Computed values

We ran WC on TiNbSr₂O₆ (P4/mmm) and found that its DOS near EF (about ±0.2 eV) is 0.200 states/eV per atom.